Computed values

Pt(CH3)3Cp adsorbed on Pt(111) | detailed balance with unit sticking on rev-vdW-DF2 (remark: this method missed its lab check on binding energies) | log10 of the desorption rate constant in s⁻¹ (200 °C) 4.8 | log10 of the desorption rate constant in s⁻¹ (300 °C) 7.1 | log10 of the desorption rate constant in s⁻¹ (400 °C) 8.7
AlBrI2 on the Al-terminated (110) surface of D0₂₃ ZrAl3 | detailed balance with unit sticking on rev-vdW-DF2 (remark: this method missed its lab check on binding energies; some starts fell apart, so it may be short-lived) | log10 of the desorption rate constant in s⁻¹ (200 °C) -9.2 | log10 of the desorption rate constant in s⁻¹ (300 °C) -4.7 | log10 of the desorption rate constant in s⁻¹ (400 °C) -1.5
MoOI3 on the Si-terminated (110) surface of Mo5Si3 | detailed balance with unit sticking on optB88-vdW//rev-vdW-DF2 (remark: the same calculation in rev-vdW-DF2 missed its lab check on binding energies) | log10 of the desorption rate constant in s⁻¹ (200 °C) -21.3 | log10 of the desorption rate constant in s⁻¹ (300 °C) -14.2 | log10 of the desorption rate constant in s⁻¹ (400 °C) -9.1
Al(CH3)2I on Al/Cu-terminated η2-CuAl(001) (axis setting b < c < a) | detailed balance with unit sticking on rev-vdW-DF2 (remark: this method missed its lab check on binding energies) | log10 of the desorption rate constant in s⁻¹ (200 °C) 0.4 | log10 of the desorption rate constant in s⁻¹ (300 °C) 3.5 | log10 of the desorption rate constant in s⁻¹ (400 °C) 5.6
NiCp(NO) adsorbed on Al-terminated NiAl(100) | detailed balance with unit sticking on optB88-vdW//rev-vdW-DF2 (remark: the same calculation in rev-vdW-DF2 missed its lab check on binding energies; an adsorbate's ring lies on the surface, and has nearly left its metal) | log10 of the desorption rate constant in s⁻¹ (200 °C) -25.3 | log10 of the desorption rate constant in s⁻¹ (300 °C) -17.7 | log10 of the desorption rate constant in s⁻¹ (400 °C) -12.4
HCN adsorbed on Ir(100) | detailed balance with unit sticking on rev-vdW-DF2 (remark: this method missed its lab check on binding energies) | log10 of the desorption rate constant in s⁻¹ (200 °C) -6.6 | log10 of the desorption rate constant in s⁻¹ (300 °C) -2.4 | log10 of the desorption rate constant in s⁻¹ (400 °C) 0.5
C6H6 adsorbate on a Mo/Si-terminated (110) slab of tetragonal MoSi2 | detailed balance with unit sticking on r2SCAN+rVV10//rev-vdW-DF2 (remark: the same calculation in rev-vdW-DF2 missed its lab check on binding energies) | log10 of the desorption rate constant in s⁻¹ (200 °C) 7.4 | log10 of the desorption rate constant in s⁻¹ (300 °C) 8.7 | log10 of the desorption rate constant in s⁻¹ (400 °C) 9.6
adsorbed CH3OH on Hf/N-terminated HfN(100) | detailed balance with unit sticking on r2SCAN+rVV10//rev-vdW-DF2 (remark: the same calculation in rev-vdW-DF2 missed its lab check on binding energies) | log10 of the desorption rate constant in s⁻¹ (200 °C) 5.8 | log10 of the desorption rate constant in s⁻¹ (300 °C) 7.5 | log10 of the desorption rate constant in s⁻¹ (400 °C) 8.7
C2H2 on the Al-terminated (10-11) surface of Ni2Al3 | detailed balance with unit sticking on rev-vdW-DF2 (remark: this method missed its lab check on binding energies) | log10 of the desorption rate constant in s⁻¹ (200 °C) -13.5 | log10 of the desorption rate constant in s⁻¹ (300 °C) -8.2 | log10 of the desorption rate constant in s⁻¹ (400 °C) -4.4
cyclo[C(CH2)CHCHCHCH] adsorbed on Rh(100) | detailed balance with unit sticking on rev-vdW-DF2 (remark: this method missed its lab check on binding energies) | log10 of the desorption rate constant in s⁻¹ (200 °C) -24.4 | log10 of the desorption rate constant in s⁻¹ (300 °C) -17.0 | log10 of the desorption rate constant in s⁻¹ (400 °C) -11.8
Al(C2H5)2Cl adspecies on the Al termination of CuAl2(001) (theta phase) | detailed balance with unit sticking on rev-vdW-DF2 (remark: this method missed its lab check on binding energies) | log10 of the desorption rate constant in s⁻¹ (200 °C) 1.8
adsorbed CH3C(CH2)NH2 on Co/Si-terminated CoSi2(110) | detailed balance with unit sticking on r2SCAN+rVV10//rev-vdW-DF2 (remark: the same calculation in rev-vdW-DF2 missed its lab check on binding energies) | log10 of the desorption rate constant in s⁻¹ (200 °C) -0.6 | log10 of the desorption rate constant in s⁻¹ (300 °C) 2.8 | log10 of the desorption rate constant in s⁻¹ (400 °C) 5.1
Mo(PhEt)2 adsorbed on Mo(111), PhEt: ethylbenzene | detailed balance with unit sticking on r2SCAN+rVV10//rev-vdW-DF2 (remark: the same calculation in rev-vdW-DF2 missed its lab check on binding energies; an adsorbate's ring lies on the surface, and has nearly left its metal; some starts fell apart, so it may be short-lived) | log10 of the desorption rate constant in s⁻¹ (200 °C) -15.1 | log10 of the desorption rate constant in s⁻¹ (300 °C) -9.3 | log10 of the desorption rate constant in s⁻¹ (400 °C) -5.3
SiF2I2* on Si-terminated ZrSi2(021) (c < a < b) | detailed balance with unit sticking on r2SCAN+rVV10//rev-vdW-DF2 (remark: the same calculation in rev-vdW-DF2 missed its lab check on binding energies; some starts fell apart, so it may be short-lived) | log10 of the desorption rate constant in s⁻¹ (200 °C) 11.5 | log10 of the desorption rate constant in s⁻¹ (300 °C) 12.4 | log10 of the desorption rate constant in s⁻¹ (400 °C) 12.9
Al(N(CH3)2)2(Me-amd) adsorbed on Al/Ir-terminated IrAl(110), Me-amd: N,N'-dimethylacetamidinate | detailed balance with unit sticking on rev-vdW-DF2 (remark: this method missed its lab check on binding energies) | log10 of the desorption rate constant in s⁻¹ (300 °C) -0.8 | log10 of the desorption rate constant in s⁻¹ (400 °C) 2.7
Ni(111) with adsorbed SiCl4 | detailed balance with unit sticking on optB88-vdW//rev-vdW-DF2 (remark: the same calculation in rev-vdW-DF2 missed its lab check on binding energies) | log10 of the desorption rate constant in s⁻¹ (200 °C) 10.2 | log10 of the desorption rate constant in s⁻¹ (300 °C) 11.0 | log10 of the desorption rate constant in s⁻¹ (400 °C) 11.6
CH3CHCH2 adsorbed on the TiSi2 (131) facet terminated by silicon and titanium (C54 structure, a axis shortest, c axis longest) | detailed balance with unit sticking on optB88-vdW//rev-vdW-DF2 (remark: the same calculation in rev-vdW-DF2 missed its lab check on binding energies) | log10 of the desorption rate constant in s⁻¹ (200 °C) 5.1 | log10 of the desorption rate constant in s⁻¹ (300 °C) 7.4 | log10 of the desorption rate constant in s⁻¹ (400 °C) 8.9
C2H6 adsorbed on Sc/Si-terminated ScSi(010) (axes c < a < b) | detailed balance with unit sticking on optB88-vdW//rev-vdW-DF2 (remark: the same calculation in rev-vdW-DF2 missed its lab check on binding energies) | log10 of the desorption rate constant in s⁻¹ (200 °C) 10.6 | log10 of the desorption rate constant in s⁻¹ (300 °C) 11.2 | log10 of the desorption rate constant in s⁻¹ (400 °C) 11.5
CH3CCH adsorbed on Al/Ru-terminated RuAl(110) | detailed balance with unit sticking on r2SCAN+rVV10//rev-vdW-DF2 (remark: the same calculation in rev-vdW-DF2 missed its lab check on binding energies; the slab's lower magnetic state isn't used) | log10 of the desorption rate constant in s⁻¹ (200 °C) -17.5 | log10 of the desorption rate constant in s⁻¹ (300 °C) -11.4 | log10 of the desorption rate constant in s⁻¹ (400 °C) -7.1
SiH3N(C(CH3)(NCH(CH3)2))(CH(CH3)2) adsorbed on Ni/Si-terminated NiSi(010) (axes b < a < c) | detailed balance with unit sticking on r2SCAN+rVV10//rev-vdW-DF2 (remark: the same calculation in rev-vdW-DF2 missed its lab check on binding energies; a lower, chelated state may have been missed) | log10 of the desorption rate constant in s⁻¹ (200 °C) -7.7 | log10 of the desorption rate constant in s⁻¹ (300 °C) -2.7 | log10 of the desorption rate constant in s⁻¹ (400 °C) 0.8